Computed values

pristine molybdenum (110) substrate, surface Mo atom (bonded to H and 10 Mo; level with the adsorbate-free surface's top heavy atom; one of 4 alike) beside the adsorbed product of the step SiH3* → SiH2* + H* (earlier: SiH4 dissociates at its bond to H), adsorbate coverage of 0.89 per nm² by RPBE ΔSCF on r2SCAN+rVV10 geometries (remark: its lab check passed, but had no case like this; the product may have lower forms) => EB(Mo 3d5/2) (EF = 0, calibrated to one experimental line) 227.71 eV, Mo 3d5/2 chemical shift referenced to the substrate's own Mo 3d5/2 line -0.18 eV